DFT results

tetragonal Tc₂V₃ (#139), (107) facet | r2SCAN | workfunction 4.43 eV
orthorhombic SnAu₄Pd₅ (#65), (151) facet | PBEsol | workfunction 5.16 eV
cubic ZnCa₃O (#221), (110) facet | PBEsol | workfunction 2.65 eV
triclinic Ga₄ZnCo₂Ge (#2), (111) facet, nonmagnetic calculation | r2SCAN+rVV10 | workfunction 4.36 eV